Simulation summary

Crystal  Functional  d(Ru-P) to the leaving ligand in the reactant [Å]  Total WMBO to the leaving ligand  Relaxed force constant of the bond that breaks [N/m]  net charge on the dissociating ligand in the undissociated reactant from Bader analysis [e]  Bond snapping energy (electronic, unrelaxed fragments) [kJ/mol]
gas-phase reaction Ru(PF3)5 → Ru(PF3)4 + PF3  PBE0-D3(BJ)  2.235  0.69  218  0.07  254